DFT results

We ran r2SCAN+rVV10 on CrSe2 (space group R3m) and found that its second-order elastic constant C11 is 123 GPa, its second-order elastic constant C12 is 36.5 GPa, its second-order elastic constant C13 is 12.9 GPa, its second-order elastic constant C33 is 37.3 GPa, its second-order elastic constant C44 is 10.7 GPa and its second-order elastic constant C14 is 2.9 GPa.

We ran DFT (r2SCAN) on intermetallic SrGa2Al2 (space group P4/nmm, no. 129) and found that its 450 nm reflectance is 63 %, its 550 nm reflectance is 57 %, its 633 nm reflectance is 55 % and its 650 nm reflectance is 54 %.

When BaLaCu2O5 (barium lanthanum copper oxide) (space group P4/mmm, no. 123) is calculated with DFT (r2SCAN), the second-order elastic constant C11 is 241 GPa, the second-order elastic constant C12 is 148 GPa, the second-order elastic constant C13 is 69.0 GPa, the second-order elastic constant C33 is 206 GPa, the second-order elastic constant C44 is 54.2 GPa and the second-order elastic constant C66 is 106 GPa.

We ran hybrid DFT (HSE06) on La3CrSe6 (space group Pnnm) and found that its theoretical lowest direct bandgap is 0.78 eV.

We ran DFT (r2SCAN) on SrAg2Zn2 (space group P4/nmm) and found that its Bader partial charge averaged over Sr sites is 1.42 e, its Bader partial charge averaged over Ag sites is -0.67 e and its Bader partial charge averaged over Zn sites is -0.04 e.

We ran DFT (r2SCAN) on Cu3SiSe4 (space group I-42m, no. 121) and found that its ε_2^inter(3 eV) is 2.5 and its ε_2^inter(5 eV) is 6.1.

We ran DFT (r2SCAN) on Ac2AsH2Cl (space group P-3m1, no. 164) and found that its distance to the convex hull is 4 meV per atom, its cohesive energy is 4.19 eV/atom, its mass per unit volume is 7.15 g cm⁻³ and its formation enthalpy with spin-orbit coupling is -1.535 eV/atom.

We ran r2SCAN shifted to the HSE06 gap on Cs4TeO5 (space group I4, no. 79) and found that its n_o(589 nm) is 1.81 and its n_c(589 nm) is 1.73.